* InGaAl2N4 in P-6m2, hexagonal, pressurized to 2 GPa: GGA-PBEsol theoretical band gap Eg 1.37 eV